r²SCAN predicts that an In atom (bonded to 5 O; 3.74 Å from the defect) at interstitial H (charge -1; as a hydroxyl; nearest metals Ga at 2.5 Å, Ga at 2.7 Å, In at 2.7 Å, Zn at 2.7 Å and Ga at 2.8 Å) in InGaZnO4 (amorphous) (remark: not checked against measurements; a learned potential made the glass; it may ionize in a larger cell; metals trap two of the electrons, and in HSE06 such forms are almost never as stable as charge +1; includes a lasting rearrangement of the glass; without the cell's charged background, about 0.2 eV higher per unit of positive charge; with the core hole its sign may differ) has an In 1s XPS binding energy shift (initial-state approximation) referenced to the mean of all In sites in the defect-free film of 0.10 eV and an initial-state ΔBE(In 1s) vs. the same atom without the defect of -0.01 eV.